{"formula": "W2TiO6", "sg": "Pbcn", "xc": "r2SCAN", "density [g/cm³]": 8.82, "energy above competing phases [meV/atom]": 79, "cohesive energy [eV/atom]": 6.62}
{"formula": "Ga2BeGeAs4", "sg": "I-42m", "xc": "r2SCAN+rVV10", "density [g/cm³]": 5.14, "energy above competing phases [meV/atom]": 10, "cohesive energy [eV/atom]": 3.61}
{"formula": "Cu4Mg5Ge", "sg": "P321", "xc": "r2SCAN", "density [g/cm³]": 4.62, "energy above competing phases [meV/atom]": 58, "cohesive energy [eV/atom]": 2.93, "states at Fermi level [per eV per atom]": 0.19}
{"formula": "Ta3LuO9", "sg": "Pmc21", "xc": "r2SCAN", "density [g/cm³]": 8.52, "energy above competing phases [meV/atom]": 18, "cohesive energy [eV/atom]": 7.41}
{"formula": "NiGeSe", "sg": "Pca21", "xc": "r2SCAN", "density [g/cm³]": 7.16, "energy above competing phases [meV/atom]": 22, "cohesive energy [eV/atom]": 3.99, "states at Fermi level [per eV per atom]": 0.05}
{"formula": "LiMg4CoF12", "sg": "P21212", "xc": "r2SCAN", "density [g/cm³]": 3.34, "cohesive energy [eV/atom]": 4.70}
{"formula": "Ti5C4As", "sg": "P63/mmc", "xc": "r2SCAN", "density [g/cm³]": 5.30, "energy above competing phases [meV/atom]": 5, "cohesive energy [eV/atom]": 6.67, "states at Fermi level [per eV per atom]": 0.46}
{"formula": "TlAl3B4O12", "sg": "R32", "xc": "r2SCAN+rVV10", "density [g/cm³]": 4.86, "energy above competing phases [meV/atom]": -6, "cohesive energy [eV/atom]": 6.36}
{"formula": "Ga3Co4Sc9", "sg": "P4/mmm", "xc": "r2SCAN", "density [g/cm³]": 4.92, "energy above competing phases [meV/atom]": 34, "cohesive energy [eV/atom]": 4.41, "states at Fermi level [per eV per atom]": 0.45}
{"formula": "zinc blende ZnO", "measured": "ZnO (P63mc): cohesive energy 174 kcal/mol (four-coordinate structure); ZnO (zincite, P63mc): density 5.67 g/cm³", "xc": "r2SCAN", "density [g/cm³]": 5.73, "energy above competing phases [meV/atom]": 9, "cohesive energy [eV/atom]": 3.78}
{"formula": "Nb8CsSi2Te8", "sg": "P4/m", "xc": "r2SCAN+rVV10", "density [g/cm³]": 6.29, "energy above competing phases [meV/atom]": -54, "cohesive energy [eV/atom]": 5.25, "states at Fermi level [per eV per atom]": 0.15}
{"formula": "ThCeO4", "sg": "P63mc", "xc": "r2SCAN+rVV10", "density [g/cm³]": 8.63, "cohesive energy [eV/atom]": 7.55}